PET-MAD-S 1.6 (machine-learned potential) predicts that Nb substituting for Si in orthorhombic PtSi (Pnma) (1 in 16) has a substitution energy of 1.55 eV.

hybrid DFT (HSE06) predicts that Cd substituting for Al in RuCuAl2 (Fm-3m) (1 in 16) has a density of states within about 0.4 eV of the Fermi level of 0.335 states/eV per atom.

DFT (r2SCAN) gives LaRu2Ga3 (P6/mmm) a lattice constant a of 5.527 Å and a lattice constant c of 4.055 Å.

vdW-DF-C09 gives rhombohedral Pd2MgSr (R-3m, no. 166) a density of states within about 0.2 eV of the Fermi level of 0.395 states/eV per atom and a mean Fermi velocity of 6.130 10⁵ m/s.

PBEsol+DMFT gives monoclinic NiScF5 (C2/c, no. 15) (remark: not the ground state) a largest lasting moment of a d shell in the paramagnet of 1.927 μB and a largest instantaneous moment of a d shell of 1.946 μB.

DFT (r2SCAN) predicts that a Ti_{Nb}^0 center in tetragonal NbTiC2 (P4/mmm, no. 123) (32-atom simulation cell) has a density of states within about 0.4 eV of the Fermi level of 0.276 states/eV per atom.

r2SCAN-L predicts that hexagonal NbZrHf2N4 (P-6m2, no. 187) has a density of states within about 0.4 eV of the Fermi level of 0.351 states/eV per atom.

hybrid DFT (HSE06) predicts that a (100) slab of orthorhombic WSi2C3 (Imm2, no. 44) (film 7.6 angstroms in thickness) (remark: doubtful: it includes the strain energy of another functional's geometry) has a surface energy of 1.98 J/m².

DFT (r2SCAN) gives a V_{Ni}^0 center (4-fold site) in hexagonal Ni6ScP4 (P-6m2, no. 187) (supercell size: 33 atoms, reference: pure elements) a formation energy of 0.89 eV.

optB86b-vdW gives an O_{i}^0 center in orthorhombic PtCa2Sr (Pnma, no. 62) (32-atom simulation cell) a calculated gap between filled and empty levels of 0.000 eV.

DFT (r2SCAN) predicts that a neutral Cd vacancy in Ca2CdSbBi (Cmc21) (30-atom cell, from the pure elements) has a formation energy of 1.51 eV.

DFT-PBEsol gives the (100) surface of BaPtIn3 (I4mm) (7.1 Å film) a calculated band gap of 0.00 eV.